DFT results

According to LDA, ZrBr3 (P6_3/mcm) (remark: doubtful) has a DOS within ~0.4 eV of EF of 0.288 states/eV per atom.

At the EAM (force field) level, the TiAl (11-20) surface (P-6m2) (5.8 Å film) shows a surface energy σ of 1.26 J/m2.